Computed values

c-Si, interstitial manganese (Mn(i)), charge +2, spin 5/2, about Td symmetry, nucleus: Si with 4 Si at 2.35 Å, 4.82 Å from the atom with the most spin, mean of 4 alike by r2SCAN on HSE06 geometries (remark: the isotropic part lacks core polarization) -> isotropic hyperfine interaction with the ²⁹Si nucleus -2.62 MHz, A_dip(²⁹Si) (A∥ = A_iso + 2A_dip) -0.79 MHz